Calculated properties

## Cmcm CaSO4(001) on I4/mmm Li2CN2(101)
r2SCAN+rVV10 with HSE06 band edges results
Ev(CaSO4) - Ev(Li2CN2): -2.50 eV
Ec(CaSO4) - Ec(Li2CN2): 0.80 eV